BaPd$_{2}$Bi$_{2}$ (P2$_{1}$/m) was studied in r2SCAN+rVV10, where its closest Pd–Bi contact distance equals 2.74 Å and its closest Ba–Pd contact distance equals 3.34 Å. Within r2SCAN with spin–orbit coupling, C2H3MnN9O (P21/c) is found to have a MAE density of 0.021 MJ/m³ and an anisotropy energy E$_{ani}$ of 0.020 meV per magnetic atom. MoS$_{2}$ (P6$_{3}$/mmc) was studied in r2SCAN+rVV10, where its average electron effective mass equals 0.72 m_0. Experiment gives MoS2 (P63/mmc) an electron mass of 0.85 m_e (approximate, electron-doped surface layer, density of order 1e13 cm-2, ARPES). Within r²SCAN, NdMnSi (P4/nmm) is found to have a principal EFG component V$_{zz}$ at the Mn site of -0.46 ×10²¹ V/m², an EFG asymmetry (Mn) of 0.00, a magnitude of e²qQ/h at the Mn site of 3.69 MHz, a position of the highest-frequency peak in the manganese NQR spectrum of 1.11 MHz, a principal EFG component V$_{zz}$ at the Si site of 0.99 ×10²¹ V/m² and an EFG asymmetry (Si) of 0.11. Ca2Mg3Au2Ga (Cm) was studied in r²SCAN, where its plasma frequency ω$_{p}$ equals 4.22 eV, its RMS Fermi velocity equals 5.74 ×10⁵ m/s, its resistivity–mean free path product (ρλ) equals 17.0 ×10⁻¹⁶ Ω m², its lowest Drude plasma frequency equals 3.31 eV, its ħω_p (max) equals 5.08 eV and its ρλ along the most favorable axis equals 11.9 ×10⁻¹⁶ Ω m². Cs$_{2}$Cd$_{3}$ScF$_{12}$ (R$\bar{3}$m) was studied in r²SCAN, where its average partial charge on cesium by Bader partitioning equals 0.95 e, its average partial charge on cadmium by Bader partitioning equals 1.58 e, its average partial charge on scandium by Bader partitioning equals 2.25 e and its average partial charge on fluorine by Bader partitioning equals -0.74 e. MgZn2-type ThTc$_{2}$ was studied in r²SCAN, where its average partial charge on thorium by Bader partitioning equals 1.31 e and its average partial charge on technetium by Bader partitioning equals -0.66 e. Within r2SCAN shifted to the HSE06 gap, alpha-Al$_{2}$O$_{3}$ is found to have a n(0) of 1.71, an optical permittivity ε$_{opt}$ of 2.92, an index of refraction at 589 nm of 1.72, a long-wavelength refractive-index anisotropy of 0.010, a birefringence (λ = 589 nm) of 0.010 and a constringence of 95. As measured, it has a refractive index of 1.768 (sapphire, single crystal, at 587.6 nm), an electronic permittivity of 3.1 (single crystal, 300 K) and a size of the birefringence of 0.008 (corundum, single crystal, visible). Ti4FeZn (P4/mmm) was studied in r²SCAN, where its bulk modulus equals 138 GPa. Ba$_{6}$Te$_{5}$S (C2/m) was studied in r2SCAN with spin–orbit coupling, where its spin splitting ΔE$_{VB}$ equals 0.00 meV, its linear spin-splitting coefficient for holes equals 0.00 eV Å, its spin-splitting energy ΔE (CB) equals 0.00 meV and its conduction-band spin-splitting constant α equals 0.00 eV Å. Within r2SCAN+U, LiCoFeO$_{4}$ (Imma) is found to have an E$_{hull}$ of 56 meV/atom and a crystal density of 4.81 g/cm^3. Within r²SCAN, Mg2Zr (I4/mmm) is found to have a smallest magnesium–magnesium separation d$_{min}$ of 3.12 Å and a closest Mg–Zr contact distance of 3.16 Å. Within r²SCAN, La$_{6}$Co$_{2}$In (C2/m) is found to have an ε$_{1}$ at 633 nm of -3.1 and an optical dielectric constant (imaginary part, 633 nm) of 25. Sc3Zn3N (Fd-3m) was studied in r²SCAN, where its Sc 3d partial density of states at the Fermi level per eV per Sc atom equals 0.69, its Zn 3d partial density of states at the Fermi level per eV per Zn atom equals 0.012 and its N 2p partial density of states at the Fermi level per eV per N atom equals 0.050. Fe2Co (Cmmm) was studied in r²SCAN, where its Fe 3d partial density of states at the Fermi level per eV per Fe atom equals 0.28 and its Co 3d partial density of states at the Fermi level per eV per Co atom equals 0.27. Rb2MoI2Cl4 (I4/mmm) was studied in r2SCAN+U+rVV10, where its net magnetic moment μ equals 0.00 Bohr magnetons per atom. ScZr$_{3}$F$_{15}$ (R$\bar{3}$c) was studied in r²SCAN, where its average electron effective mass equals 7.70 m_0. Within r²SCAN, Mg$_{2}$Au$_{6}$Al (P4$_{2}$/mnm) is found to have a Bader volume averaged over Mg sites of 5.4 Å^3, a Bader volume averaged over Au sites of 22.6 Å^3 and a Bader volume averaged over Al sites of 6.3 Å^3. Within r2SCAN+rVV10, C$_{5}$H$_{9}$LiO$_{2}$ (P2$_{1}$/c) is found to have a formation energy from the elements of -0.56 eV/atom. Within r²SCAN, Ca$_{3}$Pt$_{3}$Al (Cmcm) is found to have a C11 of 132 GPa, a C12 of 59.9 GPa, a C13 of 60.9 GPa, a C22 of 96.8 GPa, a C23 of 58.0 GPa and a C33 of 113 GPa. Ba2IrIn6 (P-3m1) was studied in r²SCAN, where its CIE L* equals 81, its a* equals 1, its b* coordinate in CIELAB colour space equals 5 and its chroma (C*$_{ab}$) equals 5. Tl3InBr4 (I4/mmm) was studied in r2SCAN+rVV10, where its formation energy from the elements equals -0.86 eV/atom. ThCoGa (P$\bar{6}$2m) was studied in r²SCAN, where its Bader volume averaged over Th sites equals 22.1 Å^3, its Bader volume averaged over Co sites equals 16.4 Å^3 and its Bader volume averaged over Ga sites equals 17.1 Å^3. Within r²SCAN, MnAuS2 (R-3m) is found to have a closest Au–S contact distance of 2.28 Å and a closest Mn–S contact distance of 2.45 Å.